First-principles data

Calculations on Y on Hf's site next to Zr on Hf's site in HfO2 [Pca21] (charge 0, spin 1/2, about C1 symmetry, nucleus: Y with 7 O at 2.15 to 2.43 Å, part of the defect, 4.67 Å from the atom with the most spin) with r2SCAN on HSE06 geometries (remark: the electron may be partly the host's own) yield a spin-up minus spin-down electron count in the atom's Voronoi cell of 0.003 electrons.
Calculations on a substitutional vanadium impurity at the Si site complexed with a F interstitial defect in 4H-SiC [P6<sub>3</sub>mc] (4H polytype, charge +1, spin 1/2, on the quasi-cubic site of Si, about C1 symmetry, nucleus: F with 1 C at 1.44 Å and 1 V at 1.85 Å, part of the defect, 1.85 Å from the atom with the most spin) with PBEsol on HSE06 geometries yield a spin-up minus spin-down electron count in the atom's Voronoi cell of 0.020 electrons.
With DFT-HSE06, we obtain for an Au substitutional complexed with a Sn substitutional in diamond cubic Si [Fd-3m] (charge +1, spin 1, about C3v symmetry, nucleus: Si with 4 Si at 2.34 to 2.36 Å, 3.91 Å from the atom with the most spin, mean of 6 alike) (remark: the ground state is unsure) a spin-up minus spin-down electron count in the atom's Voronoi cell of 0.036 electrons, a s-projected spin magnetization within the atom's PAW sphere of 0.001 electrons, a p-projected spin magnetization within the atom's PAW sphere of 0.011 electrons and a N<sub>d</sub>↑ − N<sub>d</sub>↓ in the atom's PAW sphere of 0.004 electrons.
Calculations on a substitutional Ta impurity at the Hf site complexed with a H interstitial defect in HfZrO<sub>4</sub> [Pc] (polar orthorhombic phase, Hf and Zr in alternate (001) planes, charge +1, spin 1/2, about C1 symmetry, nucleus: Ta with 7 O at 2.01 to 2.31 Å, part of the defect and with the most spin) with PBEsol on HSE06 geometries (remark: this charge is never the stable one) yield a spin-up minus spin-down electron count in the atom's Voronoi cell of 0.540 electrons.